At the HISS level, an O vacancy with added S near the interface of amorphous HfO2 on amorphous SiO2 (1.2 Å into the amorphous HfO2 from interface 1) (remark: one site in one model; shallow levels aren't counted; the passivant doesn't stay bonded at the defect; the defect moves or rebonds away from this site; includes a wider rearrangement of the stack; a more oxidized form may be more stable) shows a stable charge state at the VBM of amorphous HfO2 of 6 e and a thermodynamically stable charge state for EF at the a-HfO2 CBM of 0.00 e.